First-principles data

BaBiF6 [R-3m, no. 166], at 8 GPa / LDA / N(E) within ~0.2 eV of EF 0.385 states/eV per atom
CaTiPb2O6 [P4mm, no. 99], +1.5% biaxial strain in the (001) plane, other dimensions held / PET-OMat-S (machine-learned potential) / strain energy Es 4.238 meV atom⁻¹ / half-trace of the in-plane stress tensor (compression negative) 2.842 GPa
MnRu4Si3 [I4/mmm, no. 139] / MACE-MPA-0 (machine-learned potential) / volume 13 A^3/atom
trirutile MnSb2O6 / PBEsol (remark: not the ground state) / ΔEf -1.5 eV per atom
Ge7Si2C [R3m], at 3 GPa / HSE06 / computed bandgap 0.0 eV
ordered Cs0.5Li0.5Te0.5Se0.5 [P3m1, no. 156] / HSE06 / density ρ 3.891 g/cc / average nearest-neighbor distance ⟨dNN⟩ 2.920 Å / unit-cell parameter a 4.838 Å / lattice parameter c 7.294 Å / average of the 6 shortest interatomic distances from the Li site 3.071 Å
CaAuGa6 [P4/mmm], +1.5% biaxial strain in the (001) plane / PBEsol (remark: doubtful: the k-mesh, or the interpolation on it, may be too coarse) / N(E) within ~0.2 eV of EF 0.300 states/eV per atom
ordered TiSSe0.75Te0.25 [P3m1, no. 156] / HSE06+D3(BJ) / computed bandgap 0.0 eV